## Ti2IrSi3 (P4/mmm), same cell size and shape as Ru2IrSi3
TM results
DOS within ~0.2 eV of E_F: 0.880 states/eV per atom

## GeTa3C3Sn (Amm2)
r²SCAN results
DOS within ~0.2 eV of E_F: 0.357 states/eV per atom

## IrNiCu (I4mm)
AM05 results
DOS within ~0.2 eV of E_F: 1.304 states/eV per atom
average electron speed at the Fermi level: 2.611 10⁵ m/s

## VW (Cmme), same cell size and shape as TaW
OFR2 results
DOS within ~0.2 eV of E_F: 1.107 states/eV per atom
average electron speed at the Fermi level: 3.566 10⁵ m/s

## Ta4AlGe (I422)
vdW-DF2 results
DOS within ~0.2 eV of E_F: 0.655 states/eV per atom

## TaCdI4 (C2/m)
r²SCAN results
DOS within ~0.2 eV of E_F: 0.626 states/eV per atom

## YHfPt4Zn2 (P-6m2)
HSE06 results
DOS within ~0.2 eV of E_F: 0.323 states/eV per atom

## Y2ZnAl (P4/mmm)
HSE12s results
DOS within ~0.2 eV of E_F: 0.493 states/eV per atom
average electron speed at the Fermi level: 4.588 10⁵ m/s
Hill shear modulus: 44.90 GPa
modulus of elasticity (Hill average): 109.0 GPa
elastic stiffness c11: 96.34 GPa
elastic stiffness c12: 43.99 GPa

## Co2CrTe4 (P-42m)
rVV10 results
remark: not the ground state
DOS within ~0.2 eV of E_F: 0.816 states/eV per atom
spin polarisation near the Fermi level: 29.93 %
Hill shear modulus: 9.39 GPa
modulus of elasticity (Hill average): 25.13 GPa
elastic stiffness c11: 47.29 GPa
elastic stiffness c12: 8.56 GPa

## RbF2 (I4/mmm)
WC results
DOS within ~0.2 eV of E_F: 1.384 states/eV per atom
average electron speed at the Fermi level: 1.238 10⁵ m/s

## VPtGa (P-62m)
r²SCAN results
remark: doubtful
DOS within ~0.2 eV of E_F: 0.820 states/eV per atom

## MoNi2 (Cmcm)
PBEsol results
DOS within ~0.2 eV of E_F: 0.558 states/eV per atom
Hill shear modulus: 97.06 GPa
modulus of elasticity (Hill average): 259.2 GPa
Drude ħω_p (rms average over x, y and z): 3.679 eV
ρ_0λ averaged over transport directions: 13.01 10⁻¹⁶ Ω m²
ν_H: 0.335

## TaRu5Si4 (P4/mmm), at 4 GPa
r2SCAN+SOC results
DOS within ~0.2 eV of E_F: 0.341 states/eV per atom

## Zn3Ru (P6_3/mmc)
PBEsol results
DOS within ~0.2 eV of E_F: 0.417 states/eV per atom
Hill shear modulus: 56.31 GPa
modulus of elasticity (Hill average): 150.9 GPa
elastic stiffness c11: 247.5 GPa
elastic stiffness c12: 120.4 GPa
elastic stiffness c13: 102.3 GPa

## SrCaCu2Si2 (P4mm)
r²SCAN results
DOS within ~0.2 eV of E_F: 0.441 states/eV per atom
Drude ħω_p (rms average over x, y and z): 4.267 eV
basal-plane Drude plasma energy ħω_p: 5.091 eV
intraband plasma energy for polarisation parallel to the c axis: 1.668 eV
ρ_0λ averaged over transport directions: 15.91 10⁻¹⁶ Ω m²
resistivity–mean free path product in the basal plane: 11.26 10⁻¹⁶ Ω m²

## CdPdAu6 (I4/mmm)
LDA results
DOS within ~0.2 eV of E_F: 0.355 states/eV per atom

## MnOsAl (P4/nmm)
WC results
DOS within ~0.2 eV of E_F: 0.881 states/eV per atom

## Zn3In (I4/mmm)
r2SCAN+SOC results
DOS within ~0.2 eV of E_F: 0.286 states/eV per atom

## MnInNO (Pmc21)
r2SCAN+rVV10 results
remark: not the ground state
DOS within ~0.2 eV of E_F: 0.130 states/eV per atom
spin polarisation near the Fermi level: 72.69 %
highest spin magnetic moment among all atomic sites: 4.125 μ_B

## SrZn2Ag3 (P6/mmm), same cell size and shape as SrMg2Ag3
optB88-vdW results
DOS within ~0.2 eV of E_F: 0.332 states/eV per atom

## Nb4W (I4/m)
HSE06 results
DOS within ~0.2 eV of E_F: 0.949 states/eV per atom

## inverse Heusler Fe2CoGa
PBEsol+SOC results
DOS within ~0.2 eV of E_F: 0.873 states/eV per atom
highest spin magnetic moment among all atomic sites: 2.547 μ_B
largest single-atom μ_orb (magnitude): 0.050 μ_B

## Hf2MoNi (P4/mmm)
vdW-DF3-opt1 results
DOS within ~0.2 eV of E_F: 0.848 states/eV per atom
average electron speed at the Fermi level: 3.538 10⁵ m/s

## Ba2Cd4P2SbAs (I4mm), same cell size and shape as Ba2Ca4P2SbAs
r²SCAN results
DOS within ~0.2 eV of E_F: 0.330 states/eV per atom